gas-phase reaction InH3(NH2Me) → InH3 + MeNH2 / r2SCAN-D4//PBE0-D3(BJ) (remark: this method missed its lab check) / BDE at 298 K: 87.0 kJ/mol
the gas-phase reaction MgCp(hmds) → MgCp + hmds, hmds: bis(trimethylsilyl)amido / ωB97M-V//PBE0-D3(BJ) (remark: not checked against measurements) / BDE at 298 K: 408.1 kJ/mol / Gibbs free energy of reaction at 298 K and 1 bar: 354 kJ/mol / Gibbs free energy of reaction at 500 K and 1 bar: 315 kJ/mol / Gibbs free energy of reaction at 700 K and 1 bar: 277 kJ/mol
the gas-phase reaction SeCl(NMe2) → SeCl + NMe2 / ωB97M-V//PBE0-D3(BJ) (remark: not checked against measurements) / BDE at 298 K: 225.2 kJ/mol / Gibbs free energy of reaction at 298 K and 1 bar: 175 kJ/mol / Gibbs free energy of reaction at 500 K and 1 bar: 141 kJ/mol / Gibbs free energy of reaction at 700 K and 1 bar: 107 kJ/mol
gas-phase reaction Hf(OMe)3(OtBu) → Hf(OMe)2(OtBu) + OMe / CCSD(T)//PBE0-D3(BJ) (remark: not checked against measurements) / BDE at 298 K: 496.2 kJ/mol
gas-phase reaction WOCl4(PMe3) → WOCl4 + PMe3 / r2SCAN-D4//PBE0-D3(BJ) (remark: this method missed its lab check) / BDE at 298 K: 96.8 kJ/mol
gas-phase reaction SiH3(CF3) → SiH3 + CF3 / r2SCAN-D4//PBE0-D3(BJ) / BDE at 298 K: 323.9 kJ/mol
gas-phase reaction AuMe(PMe3) → AuMe + PMe3 / ωB97M(2)//PBE0-D3(BJ) (remark: this method missed its lab check) / BDE at 298 K: 198.6 kJ/mol
the gas-phase reaction NbF4(OH) → NbF4 + OH / CCSD(T)//PBE0-D3(BJ) (remark: not checked against measurements) / BDE at 298 K: 418.7 kJ/mol